First-principles data

Compound; Space group; Theory; Remark; Result
LaYO3; C2/m; r2SCAN; doubtful: the cell and its end members may not have kept one structure; energy relative to the composition-weighted average of Y2O3 and La2O3 in their C2/m forms 28.33 meV/atom
Al3Hf4; P6/mmm; r2SCAN; -; "ρ_ab (phonon-limited, 300 K) 32.94 μΩ·cm; average distance an electron travels between collisions at 300 K 11.58 nm"